Computed values

| compound | space group | functional | result |
|---|---|---|---|
| Ba2Mg2RuO2 (barium magnesium ruthenium oxide) | I4/mmm, No. 139 | r²SCAN+rVV10 | heat of formation -1.47 eV per atom |
| KSi2P3 | C2/c, No. 15 | DFT-HSE06 | calculated smallest direct gap 1.76 eV |